Calculated properties

LDA predicts that the neutral point defect Zr_Hf (next to 5 S and 1 Se) in Hf3ZrS5Se3 (space group Cm, monoclinic) (24 atoms per supercell, pure elements as reference) (remark: doubtful: it includes the strain energy of another functional's geometry) has a formation energy of -0.04 eV.
MACE-MPA-0 (machine-learned potential) predicts that the neutral point defect V_N (site 1 of 2) in β-Ta2N (supercell of 27 atoms, under tantalum-rich conditions) has a formation energy of 0.52 eV.
PBEsol predicts that the neutral point defect V_H in HInO2 (space group Pmn2_1, orthorhombic) (32 atoms per supercell, pure elements as reference) (remark: doubtful: it includes the strain energy of another functional's geometry) has a formation energy of 3.06 eV.
r2SCAN predicts that the neutral point defect V_As (site 1 of 6) in In2AlAs3 (space group P3m1, trigonal) (48 atoms per supercell, pure elements as reference) (remark: doubtful: it includes the strain energy of another functional's geometry) has a formation energy of 3.85 eV.
r2SCAN gives the neutral point defect V_As (site 2 of 5) in InGa4As5 (space group Cm, monoclinic) (30 atoms per supercell, pure elements as reference) (remark: doubtful: it includes the strain energy of another functional's geometry) a formation energy of 3.77 eV.
PBE gives the neutral point defect Al_Cu in NiCuAl (space group Imm2, orthorhombic) (27 atoms per supercell, pure elements as reference) (remark: doubtful) a formation energy of -0.39 eV.
LDA gives a neutral Li interstitial in 1T-HfS2 (space group P-3m1) (under -1% of biaxial strain in the (0001) plane, 27-atom cell, Hf-rich) a formation energy of -1.84 eV.
PBE gives the neutral point defect V_Si in SnSiC2 (space group P6_3mc, hexagonal) (32 atoms per supercell, pure elements as reference) (remark: doubtful: the cell, or its vacuum, may be too small for this result) a formation energy of 5.42 eV.
WC predicts that the neutral point defect V_Si in stishovite (SiO2) (space group P4_2/mnm, tetragonal) ((001) biaxial strain ε = -3.6%, 24-atom cell, Si-rich limit) (remark: doubtful: it includes the strain energy of another functional's geometry) has a formation energy of 13.83 eV.
PBE gives the neutral point defect V_As (site 2 of 2) in Ga3PAs2 (space group P3m1, trigonal) (24 atoms per supercell, pure elements as reference) a formation energy of 2.86 eV.
PBE predicts that the neutral point defect Al_In in ScInAl2N4 (space group P2/m, monoclinic) (32 atoms per supercell, pure elements as reference) has a formation energy of -3.05 eV.
LAK gives the neutral point defect V_Si (site 6 of 7) in W3MoGeSi7 (space group Pm, monoclinic) (24 atoms per supercell, pure elements as reference) (remark: doubtful: it includes the strain energy of another functional's geometry) a formation energy of 2.73 eV.
MACE-MPA-0 (machine-learned potential) gives the neutral point defect V_O in CdAs2O6 (space group P-31m, trigonal) (27 atoms per supercell, pure elements as reference) a formation energy of 3.85 eV.
PBE gives a neutral Hf interstitial in CaHfO2F2 (space group R3m) (24-atom cell, from the pure elements) (remark: doubtful: it includes the strain energy of another functional's geometry) a formation energy of 6.52 eV.
PBE predicts that a neutral O vacancy in LaZnPO (space group P4/nmm) (under -2.4% of biaxial strain in the (001) plane (on the ordered crystal's own axes), 32-atom cell, from the pure elements) (remark: doubtful) has a formation energy of 5.82 eV.
LDA gives the neutral point defect Sn_i in SnSi3 (space group P3m1, trigonal) (supercell of 36 atoms, under tin-rich conditions) (remark: doubtful: it includes the strain energy of another functional's geometry) a formation energy of 1.63 eV.